1. Li3Mg2ReO6 (space group C2/m): r²SCAN principal component of the electric field gradient at the magnesium site 0.36 ×10²¹ V/m², (V_xx − V_yy)/V_zz at the Mg site 0.40, magnitude of C_Q(Mg) 1.75 MHz, max. NQR freq. (Mg) 0.511 MHz, principal component of the electric field gradient at the rhenium site -18.0 ×10²¹ V/m², (V_xx − V_yy)/V_zz at the Re site 0.43
2. Tl3BBr6 (space group Cmc21): r2SCAN+rVV10 principal component of the electric field gradient at the boron site 0.174 ×10²¹ V/m², (V_xx − V_yy)/V_zz at the B site 0.97, magnitude of C_Q(B) 0.171 MHz, max. NQR freq. (B) 0.098 MHz
3. Rb2CrBr2Cl2 (space group Cmce): r2SCAN+U+rVV10 principal component of the electric field gradient at the chlorine site 10.4 ×10²¹ V/m², (V_xx − V_yy)/V_zz at the Cl site 0.18, magnitude of C_Q(Cl) 20.6 MHz, max. NQR freq. (Cl) 10.3 MHz
4. Sc3ZrNi4 (space group R-3m): r²SCAN principal component of the electric field gradient at the zirconium site 0.49 ×10²¹ V/m², (V_xx − V_yy)/V_zz at the Zr site 0.00, magnitude of C_Q(Zr) 2.10 MHz, max. NQR freq. (Zr) 0.629 MHz
5. ZrCoGe2 (space group P4/nmm): r²SCAN principal component of the electric field gradient at the zirconium site -3.20 ×10²¹ V/m², (V_xx − V_yy)/V_zz at the Zr site 0.00, magnitude of C_Q(Zr) 13.6 MHz, max. NQR freq. (Zr) 4.09 MHz, principal component of the electric field gradient at the cobalt site -0.71 ×10²¹ V/m², (V_xx − V_yy)/V_zz at the Co site 0.00
6. Ca2FeIrO6 (space group C2/m): r2SCAN+U principal component of the electric field gradient at the calcium site -2.56 ×10²¹ V/m², (V_xx − V_yy)/V_zz at the Ca site 0.43, magnitude of C_Q(Ca) 2.53 MHz, max. NQR freq. (Ca) 0.531 MHz, principal component of the electric field gradient at the iron site -0.35 ×10²¹ V/m², (V_xx − V_yy)/V_zz at the Fe site 0.96
7. La3CuAl4 (space group Pmmn): r²SCAN principal component of the electric field gradient at the copper site -2.19 ×10²¹ V/m², (V_xx − V_yy)/V_zz at the Cu site 0.71, magnitude of C_Q(Cu) 11.7 MHz, max. NQR freq. (Cu) 6.31 MHz
8. Ag4AuZn (space group Amm2): r²SCAN principal component of the electric field gradient at the zinc site 0.84 ×10²¹ V/m², (V_xx − V_yy)/V_zz at the Zn site 0.73, magnitude of C_Q(Zn) 2.49 MHz, max. NQR freq. (Zn) 0.690 MHz
9. LaMnSe3 (space group Pnma): r²SCAN principal component of the electric field gradient at the lanthanum site -2.44 ×10²¹ V/m², (V_xx − V_yy)/V_zz at the La site 0.00, magnitude of C_Q(La) 12.2 MHz, max. NQR freq. (La) 2.61 MHz, principal component of the electric field gradient at the manganese site 1.81 ×10²¹ V/m², (V_xx − V_yy)/V_zz at the Mn site 0.66
10. Ca6MgNi (space group R-3m): r²SCAN principal component of the electric field gradient at the calcium site -1.49 ×10²¹ V/m², (V_xx − V_yy)/V_zz at the Ca site 0.63, magnitude of C_Q(Ca) 1.47 MHz, max. NQR freq. (Ca) 0.302 MHz, principal component of the electric field gradient at the magnesium site 0.29 ×10²¹ V/m², (V_xx − V_yy)/V_zz at the Mg site 0.00
11. Ba4SrAl5Ge (space group P-6m2): r²SCAN principal component of the electric field gradient at the strontium site -3.12 ×10²¹ V/m², (V_xx − V_yy)/V_zz at the Sr site 0.00, magnitude of C_Q(Sr) 23.0 MHz, max. NQR freq. (Sr) 3.83 MHz, principal component of the electric field gradient at the germanium site -1.75 ×10²¹ V/m², (V_xx − V_yy)/V_zz at the Ge site 0.00
12. BaMg2PtIn (space group I4mm): r²SCAN principal component of the electric field gradient at the barium site 6.82 ×10²¹ V/m², (V_xx − V_yy)/V_zz at the Ba site 0.00, magnitude of C_Q(Ba) 38.9 MHz, max. NQR freq. (Ba) 19.5 MHz, principal component of the electric field gradient at the magnesium site -0.84 ×10²¹ V/m², (V_xx − V_yy)/V_zz at the Mg site 0.89
13. Sc8CTe3Se3 (space group R-3m): r²SCAN principal component of the electric field gradient at the carbon site 0.05 ×10²¹ V/m², (V_xx − V_yy)/V_zz at the C site 0.00, principal component of the electric field gradient at the tellurium site 7.73 ×10²¹ V/m², (V_xx − V_yy)/V_zz at the Te site 0.06, principal component of the electric field gradient at the selenium site 3.64 ×10²¹ V/m², (V_xx − V_yy)/V_zz at the Se site 0.63
14. Hf2ZrBi (space group P21/m): r²SCAN principal component of the electric field gradient at the zirconium site -9.70 ×10²¹ V/m², (V_xx − V_yy)/V_zz at the Zr site 0.18, magnitude of C_Q(Zr) 41.3 MHz, max. NQR freq. (Zr) 12.3 MHz, principal component of the electric field gradient at the bismuth site 3.64 ×10²¹ V/m², (V_xx − V_yy)/V_zz at the Bi site 0.38
15. CsNaAsCl6 (space group P312): r2SCAN+rVV10 principal component of the electric field gradient at the chlorine site 21.7 ×10²¹ V/m², (V_xx − V_yy)/V_zz at the Cl site 0.10, magnitude of C_Q(Cl) 43.0 MHz, max. NQR freq. (Cl) 21.5 MHz
16. MgNi6In6 (space group Immm): r²SCAN principal component of the electric field gradient at the magnesium site -0.36 ×10²¹ V/m², (V_xx − V_yy)/V_zz at the Mg site 0.54, magnitude of C_Q(Mg) 1.72 MHz, max. NQR freq. (Mg) 0.492 MHz